First-principles data

Crystal; System; Theory; Remark; Result
amorphous form of InGaZnO₄; "O atom (bonded to 3 In and 1 Ga; 2.97 Å from the defect) at an O vacancy (charge 0; the missing O was bonded to 3 In and 1 Zn; nearest metals In at 1.3 Å, In at 2.1 Å, Zn at 2.2 Å, In at 2.9 Å and Ga at 3.0 Å)"; HSE06 on r2SCAN geometries; "such values missed their lab check; a learned potential made the glass"; C_Q(¹⁷O) 3.40 MHz
amorphous In-Ga-Zn oxide (In:Ga:Zn = 3:1:1); "O atom (bonded to 4 In; 3.12 Å from the defect) at an O vacancy holding two H (charge +2; as one H on metal and a hydroxyl; the missing O was bonded to 1 In and 3 Zn; nearest metals In at 2.0 Å, Zn at 2.1 Å, Zn at 2.3 Å, Zn at 2.8 Å and Zn at 3.1 Å)"; LAK on r2SCAN geometries; "such values missed their lab check; a learned potential made the glass"; C_Q(¹⁷O) -2.40 MHz
a-In–Ga–Zn–O with cation ratio In:Ga:Zn = 10:1:1; "O atom (bonded to 3 In; 2.74 Å from the defect) at an O vacancy holding one H (charge +1; as H on metal; the missing O was bonded to 3 In; nearest metals In at 2.0 Å, In at 2.3 Å, In at 2.4 Å, In at 3.1 Å and In at 3.6 Å)"; LAK on r2SCAN geometries; "such values missed their lab check; a learned potential made the glass"; C_Q(¹⁷O) 5.21 MHz
amorphous In-Ga-Zn oxide (In:Ga:Zn = 3:1:2); "O atom (bonded to 2 In and 1 Ga; 2.67 Å from the defect) at interstitial H (charge -1; as H on metal; nearest metals Zn at 1.7 Å, In at 1.9 Å, In at 2.8 Å, Zn at 3.0 Å and Zn at 3.2 Å)"; r2SCAN; "such values missed their lab check; a learned potential made the glass; usually not the lowest form at this charge; includes a lasting rearrangement of the glass"; "C_Q(¹⁷O) 5.59 MHz; asymmetry parameter of the nuclear quadrupole interaction 0.47"
amorphous In-Zn mixed oxide with a molar In-to-Zn ratio of 1:1; "O atom (bonded to 3 In and 1 Zn; 2.96 Å from the defect) at an O vacancy holding one H (charge -1; as H on metal; the missing O was bonded to 2 In and 1 Zn; nearest metals In at 1.9 Å, Zn at 2.1 Å, In at 2.2 Å, In at 3.2 Å and Zn at 3.6 Å)"; HSE06 on r2SCAN geometries; "such values missed their lab check; a learned potential made the glass; the structure isn't a minimum in HSE06; it may ionize in a larger cell; metals trap two of the electrons, and in HSE06 such forms are almost never as stable as charge +1"; C_Q(¹⁷O) 1.85 MHz
amorphous In-Ga mixed oxide with a molar In-to-Ga ratio of 1:5; "O atom (bonded to 2 In and 2 Ga; 3.51 Å from the defect) at interstitial H (charge -1; as H on metal; nearest metals Ga at 1.7 Å, In at 2.0 Å, Ga at 3.1 Å, Ga at 3.2 Å and Ga at 3.2 Å)"; r2SCAN; "such values missed their lab check; a learned potential made the glass; usually not the lowest form at this charge; includes a lasting rearrangement of the glass; the sign means little, as η is near 1"; "C_Q(¹⁷O) 2.54 MHz; asymmetry parameter of the nuclear quadrupole interaction 0.96"
a-In–Ga–Zn–O with cation ratio In:Ga:Zn = 4:1:1; O atom (bonded to 1 In, 1 Ga and 1 Zn at 1.80 to 2.13 Å), defect-free quenched configuration #1; HSE06 on r2SCAN geometries; "such values missed their lab check; a learned potential made the glass"; C_Q(¹⁷O) 4.88 MHz
amorphous In-Ga-Zn oxide (In:Ga:Zn = 1:2:1); "O atom (bonded to 2 Ga and 1 Zn; 3.45 Å from the defect) at interstitial H (charge -1; as H on metal; nearest metals In at 1.8 Å, Ga at 2.2 Å, Ga at 2.7 Å, Zn at 3.1 Å and In at 3.1 Å)"; r2SCAN; "such values missed their lab check; a learned potential made the glass; usually not the lowest form at this charge"; "C_Q(¹⁷O) 5.32 MHz; asymmetry parameter of the nuclear quadrupole interaction 0.72"
amorphous In-Ga mixed oxide with a molar In-to-Ga ratio of 1:1; "O atom (bonded to 3 Ga; 2.81 Å from the defect) at an O vacancy holding two H (charge 0; as two H on metals; the missing O was bonded to 1 In and 2 Ga; nearest metals Ga at 1.8 Å, In at 2.1 Å, Ga at 2.9 Å, Ga at 3.0 Å and Ga at 3.3 Å)"; r2SCAN; "such values missed their lab check; a learned potential made the glass; includes a lasting rearrangement of the glass"; "C_Q(¹⁷O) 6.11 MHz; asymmetry parameter of the nuclear quadrupole interaction 0.55"
a-In–Ga–Zn–O with cation ratio In:Ga:Zn = 2:1:1; "O atom (bonded to 2 In and 1 Ga; 3.74 Å from the defect) at an O vacancy (charge 0; the missing O was bonded to 4 In; nearest metals In at 1.7 Å, In at 1.9 Å, In at 2.4 Å, In at 2.7 Å and In at 3.6 Å)"; LAK on r2SCAN geometries; "such values missed their lab check; a learned potential made the glass"; C_Q(¹⁷O) 3.45 MHz
amorphous In-Ga oxide (In:Ga = 3:1); O atom (bonded to 2 In and 2 Ga at 1.84 to 2.41 Å), defect-free, quenched sample 4; HSE06 on r2SCAN geometries; "such values missed their lab check; a learned potential made the glass"; C_Q(¹⁷O) -3.44 MHz
a-In–Ga–Zn–O with cation ratio In:Ga:Zn = 2:1:2; "O atom (bonded to 1 In, 1 Ga and 1 Zn; 3.86 Å from the defect) at interstitial H (charge -1; as a hydroxyl; nearest metals Zn at 2.5 Å, In at 2.6 Å, Ga at 2.6 Å, Zn at 2.6 Å and Zn at 2.7 Å)"; LAK on r2SCAN geometries; "such values missed their lab check; a learned potential made the glass; it may ionize in a larger cell; metals trap two of the electrons, and in HSE06 such forms are almost never as stable as charge +1"; C_Q(¹⁷O) 2.82 MHz